When orthorhombic Cu<sub>2</sub>MgSiSe<sub>4</sub> (Pmn2<sub>1</sub>, #31) (ion: Cu, by: vacancy, directions: 1) is calculated with r²SCAN (on a learned potential's structures, which DFT didn't relax again where its forces were small, with any size correction from that potential's own relaxations), the migration barrier for Cu by vacancies along the easiest path is 0.84 eV.